Computed values

SiOCH, modeled as methylated amorphous SiO$_2$ with 2.8 Si-CH$_3$ and 1.4 OH per nm², RuO4 adsorbed on a full inhibitor layer of HCOOH (bound by HCOOH + OH* → CHO2* + H2O; 1.4 per nm²), less one molecule per cell,, 1.45 nm² supercell by rev-vdW-DF2//r²SCAN+rVV10 (remark: not checked against measurements; one patch of a glass that a learned potential made; the slab may have a lower form) → molecular ΔE$_{ads}$ (negative for binding) -0.43 eV
freestanding (101)-oriented nonpolar Pbcn Hf$_{0.5}$Zr$_{0.5}$O$_2$ thin film with a thickness of 8 cation layers, hkl relative to a 4.9 Å × 5.7 Å × 5.2 Å cell, alternating Hf and Zr cation planes, unpassivated by r²SCAN+rVV10 (remark: not checked against measurements; it may have no barrier to the lower form; only metastable) → average metal–oxygen bond distance for O bonded to 2 cations on the side with the lower vacuum level 2.02 Å, average Bader charge of O bonded to 2 cations at the surface with the lower vacuum level -1.29 e, average metal–oxygen bond distance for O bonded to 3 cations on the side with the lower vacuum level 2.14 Å, average Bader charge of O bonded to 3 cations at the surface with the lower vacuum level -1.32 e
isolated Zn⁰–Re⁰ atom pair, lowest-energy electronic solution found, vs. two non-interacting atoms by scalar-relativistic ωB97M-V (remark: not checked against measurements; lacks spin-orbit coupling, which matters here) → interaction energy ΔE$_{int}$ at 1.6 Å 12.99 eV, interaction energy ΔE$_{int}$ at 1.8 Å 6.084 eV, interaction energy ΔE$_{int}$ at 2 Å 2.926 eV, interaction energy ΔE$_{int}$ at 2.2 Å 1.283 eV, interaction energy ΔE$_{int}$ at 2.4 Å 0.535 eV, interaction energy ΔE$_{int}$ at 2.6 Å 0.190 eV
bare W(110), reaction Hf(NMe2)4 → C8H23HfN4* + H* (by C-H scission; Hf(NMe2)4 = tetrakis(dimethylamido)hafnium) at a full inhibitor layer of methanesulfonic acid (bound by MeSO3H → CH3SO3* + ½ H2; 6.1 per nm²), less one molecule per cell,, 1.48 nm² cell, gas at 10 Pa by transition-state theory on optB88-vdW//r²SCAN+rVV10 (remark: not checked against measurements; a lower path may exist; a product has no bond to the surface, and might desorb; an unconfirmed saddle; the inhibitors move aside, over an unknown barrier; with estimated vibrations) → log10 of the reverse rate constant in s⁻¹ at 250 °C 1.6
gas-phase abstraction pathway from RhCl3 + SiCl3 to RhCl2 + SiCl4 by ωB97X-D3(BJ) (remark: a ground state's spin is unsure) → entropy change from separated reactants to the transition state on the doublet potential energy surface at 298 K and 1 bar -169.4 J/(mol K), ZPE contribution to ΔH‡ relative to the separated reactants on the doublet surface 1.2 kJ mol⁻¹
Ru(0001)/a-Al$_2$O$_3$/Ru(0001), Al atom (bonded to 5 O at 1.77 to 1.98 Å; 3.7 Å into the amorphous Al2O3 from the electrode's outer plane) in a stack by r²SCAN ΔSCF (remark: atoms' shifts narrowly missed their lab check; one small model of the interface; the stack has a lower, rebuilt form; the shift's zero is unsure by a few tenths of an eV; the frozen core made Al's shifts 12% off in test molecules) → ΔBE(Al 2p) vs. the mean in amorphous Al$_2$O$_3$ at 3–5.5 Å from the metal -0.11 eV
reduced-density amorphous InGaZnO$_4$ (ρ = 5.53 g cm⁻³), hydroxyl's O at interstitial H (charge -1; with two electrons trapped on metals) by r²SCAN (remark: such values missed their lab check; a learned potential made the glass; some sites may ionize in a larger cell; some sites aren't minima in HSE06; most sites include a lasting rearrangement of the glass; most sites are probably less stable than at charge +1) → mean magnitude of the ¹⁷O quadrupolar coupling constant C_Q over 32 sites 5.86 MHz, smallest absolute ¹⁷O NQCC (C_Q) of 32 oxygen sites 3.75 MHz, ¹⁷O C_Q magnitude (max of 32 sites) 7.18 MHz, standard deviation (1σ) of the magnitude of the ¹⁷O quadrupolar coupling constant C_Q over 32 sites 0.89 MHz, 5-site mean of the magnitude of C_Q = eQV_zz/h for O-17 bound to 1 Ga and 1 Zn 6.59 MHz, size of the quadrupole coupling C_Q of ¹⁷O (mean over the 3 sites where it's bonded to 2 In) 5.86 MHz
an isolated pair of neutral Sn and I atoms, lowest electronic state found, relative to the separate atoms by scalar-relativistic MP2 (remark: not checked against measurements; less sure, as one determinant describes the pair poorly) → interaction energy ΔE$_{int}$ at 0.8 Å 764.7 eV
gaseous CF3CF2CHF2, name: 1,1,1,2,2,3,3-heptafluoropropane by ωB97X-D3(BJ) → E$_{ZPE}$ 1.376 eV
indium zinc oxide (amorphous, 5 In per 1 Zn), O atom (bonded to 3 In and 1 Zn; 3.75 Å from the defect) at interstitial H (charge -1; as a hydroxyl; nearest metals In at 2.7 Å, In at 2.8 Å, In at 2.8 Å, In at 2.8 Å and In at 2.9 Å) by r²SCAN (remark: such values missed their lab check; a learned potential made the glass; metals trap two of the electrons, and in HSE06 such forms are almost never as stable as charge +1; includes a lasting rearrangement of the glass; the sign means little, as η is near 1) → nuclear quadrupole coupling constant C_Q of ¹⁷O 3.34 MHz, asymmetry parameter η of the electric field gradient tensor 0.97
amorphous InGaZnO_x (In/Ga/Zn molar ratio 1/4/1), Ga atom (bonded to 4 O; to 5 O without the defect; 2.12 Å from the defect) at an O vacancy holding one H (charge +1; as H on metal; the missing O was bonded to 3 Ga; nearest metals Ga at 1.8 Å, Ga at 2.0 Å, Ga at 2.1 Å, Ga at 2.8 Å and Ga at 3.4 Å) by LAK on r²SCAN geometries (remark: such values missed their lab check; a learned potential made the glass) → C_Q(⁷¹Ga) -20.7 MHz
SrZn$_2$ (Imma, no. 74), r2SCAN-optimized geometry with lattice parameters a < c < b by PBEsol + Boltzmann transport with a constant relaxation time (remark: the same calculation in r2SCAN missed its lab check on Hall coefficients for a constant mean free path; a component's sign depends on the scattering that is assumed) → normal Hall coefficient at 295 K (low field along a, negative for n-type conduction) -3.49 ×10⁻¹⁰ m³/C, ordinary R$_H$ at 295 K (H ∥ b, low-field limit, negative if electron-like) 3.92 ×10⁻¹⁰ m³/C, ordinary weak-field Hall coefficient at 295 K with the field along the c axis (negative for electron-like carriers) 2.91 ×10⁻¹⁰ m³/C, directionally averaged low-field Hall coefficient R$_0$ at T = 295 K 1.12 ×10⁻¹⁰ m³/C
Si dangling-bond defect of the Si_2O≡Si type near the interface of HfO$_2$ on Si(001), 0.6 Å into the Si from interface 2, the lower (001) face of Si against HfO2, total charge +1, reaction: Si-H + H in a bond of the channel → bare Si + H2 by HISS (remark: one path at one site in one model; the same calculation in HSE06 missed its lab check) → E$_{TS}$ − E$_{IS}$ 1.26 eV, reverse barrier 0.82 eV, reaction energy (negative = exothermic) 0.44 eV
H atom transfer from adsorbed SiHBr to the Si-terminated Mo$_3$Si(110) surface, leaving SiBr* by harmonic transition-state theory on r²SCAN+rVV10//rev-vdW-DF2 (remark: the same calculation in rev-vdW-DF2 missed its lab check on barriers) → decadic logarithm of the forward rate coefficient in s⁻¹ at 200 °C 11.1, decadic logarithm of the forward rate coefficient in s⁻¹ at 300 °C 11.5, decadic logarithm of the forward rate coefficient in s⁻¹ at 400 °C 11.8
amorphous Ta2O5 with 4.7 OH per nm², reaction O-H* + Hf(NMe2)4 → O-Hf(NMe2)3* + HNMe2 (Hf(NMe2)4 = tetrakis(dimethylamido)hafnium) at a full inhibitor layer of butanethiol (bound by BuSH + OH* → C4H9S* + H2O; 3.1 per nm²), 1.27 nm² cell, gas at 10 Pa by transition-state theory on rev-vdW-DF2//r²SCAN+rVV10 (remark: not checked against measurements; from a constrained structure, not a true saddle; one patch of a glass that a learned potential made; the slab has a lower form; with estimated vibrations) → log10 of the net rate per site in s⁻¹ at 150 °C, ignoring competing reactions -4.9, log10 of the net rate per site in s⁻¹ at 250 °C, ignoring competing reactions -5.2, log10 of the net rate per site in s⁻¹ at 350 °C, ignoring competing reactions -5.5
AlN(10$\bar{1}$0) fully covered with Al–NH$_2$ and N–H groups (one adsorbate per top-layer Al or N), band of the symmetric N-H stretch of weakly hydrogen-bonded NH2 bonded to Al (4 modes per cell) at the reacting site before the step N-H* + Hf(NMe2)4 → N-Hf(NMe2)3* + HNMe2, cell area 0.9 nm² by r²SCAN+rVV10 → average length of the stretching bonds 1.015 Å, axial component of the bond's Cartesian interatomic force constant 40.4 eV/Å², H···N hydrogen-bond length 2.23 Å